Calculated properties

| compound | symmetry | functional | wavelength of the reflectance dip [nm] | reflectivity at the dip wavelength [%] |
|---|---|---|---|---|
| BaInMg2Zn | I4mm, #107 | r²SCAN | 410 | 48 |
| WPd4Au | Pmmm | r²SCAN | 460 | 61 |
| AgBaGeSr | F-43m, #216 | r²SCAN | 620 | 41 |
| SbSe3Te2Y6 | C2/m, #12 | r2SCAN+rVV10 | 490 | 22 |